Computed values

When H interstitial close to the Ge(001)/GeO$_2$ interface (2.5 Å into the Ge from interface 2, bonded to 1 O at charge +1, bonded to 1 Ge at charge -1) is calculated with hybrid DFT (HSE06) (remark: one site in one model; its depth differs with its charge), the total spin magnetisation in charge state +1 is 0.00 Bohr magnetons, the length of the shortest bond formed by the H atom, with O, charge state +1 is 0.994 Å and the intrinsic atomic orbital charge, H atom, q = +1 is 0.40 e.